Computed values

Ti$_2$Sn$_2$S$_5$Se$_3$ (Pm, no. 6), -2.4% uniaxial strain along [100] by rev-vdW-DF2 → density of states within about 0.4 eV of the Fermi level 0.297 states/eV per atom, energy relative to the unstrained cell 4.007 meV/atom, uniaxial stress, positive in tension -2.300 GPa